DFT results

HfO2 (space group P42/nmc), -2% uniaxial strain along [001] by PET-OMAD-S (machine-learned potential) -> strain energy E_s 3.988 meV/atom, uniaxial stress σ (positive in tension) -6.098 GPa
Sc2In2AlGaN6 (space group No. 6), +1% (010) biaxial strain by PBE -> strain energy E_s 2.670 meV/atom, average in-plane stress (σ_xx + σ_yy)/2 (tensile > 0) 3.935 GPa
AlGaP2 (space group P3m1), +2% biaxial strain in the (0001) plane by PET-MAD-S 1.6 (machine-learned potential) -> strain energy E_s 9.345 meV/atom, average in-plane stress (σ_xx + σ_yy)/2 (tensile > 0) 3.563 GPa
PHF2 (space group P212121), -2.25% biaxial strain in the (001) plane by vdW-DF-cx -> strain energy E_s 1.656 meV/atom, average in-plane stress (σ_xx + σ_yy)/2 (tensile > 0) -1.030 GPa
GaS (gallium monosulfide) (space group No. 166), uniaxial strain ∥ [1-100]: -1% by rev-vdW-DF2 (remark: doubtful: it includes the strain energy of another functional's geometry) -> strain energy E_s 0.603 meV/atom
Ge4N4OS (space group No. 8), -3% (001) biaxial strain by LDA -> strain energy E_s 16.58 meV/atom, average in-plane stress (σ_xx + σ_yy)/2 (tensile > 0) -6.033 GPa
GaAlNP (space group Pmc21), +1.5% biaxial strain in the (001) plane, other dimensions held by SevenNet-l3i5 (machine-learned potential) -> strain energy E_s 3.445 meV/atom, average in-plane stress (σ_xx + σ_yy)/2 (tensile > 0) 2.349 GPa
rhombohedral tetraaluminium tricarbide (space group No. 166), +3% (0001) biaxial strain by WC -> strain energy E_s 26.07 meV/atom, average in-plane stress (σ_xx + σ_yy)/2 (tensile > 0) 11.19 GPa
TaV4WC6 (space group No. 174), ε_biax = +1.6% in the (0001) plane, all other strains zero by PET-OMat-S (machine-learned potential) -> strain energy E_s 10.47 meV/atom, average in-plane stress (σ_xx + σ_yy)/2 (tensile > 0) 10.30 GPa
CdHg2Zn3O6 (space group No. 8), +1.5% (100) biaxial strain by PET-OMat-S (machine-learned potential) -> strain energy E_s 2.201 meV/atom, average in-plane stress (σ_xx + σ_yy)/2 (tensile > 0) 1.575 GPa
In4P2AsSb (space group No. 115), -1.5% (001) biaxial strain by PBEsol -> strain energy E_s 3.164 meV/atom, average in-plane stress (σ_xx + σ_yy)/2 (tensile > 0) -1.204 GPa
TiNi (titanium nickelide) (space group No. 129), +2% (001) biaxial strain by PET-OMAD-S (machine-learned potential) -> strain energy E_s 6.682 meV/atom, average in-plane stress (σ_xx + σ_yy)/2 (tensile > 0) 3.998 GPa